| crystal | system | method | remark | average reaction energy from zero to this coverage [eV] | mean differential reaction energy over the coverage step from 3.9 per nm² to this coverage [eV] |
|---|---|---|---|---|---|
| Cu(100) surface carrying 7.9 adsorbed iodine atoms per nm², with no termination before adsorption | reaction 1/2 I2(g) → I(surface), 1.01 nm² cell | r2SCAN+rVV10 | this method missed its lab check; a rebuilt layer, which a real surface needn't reach | -1.72 | -1.13 |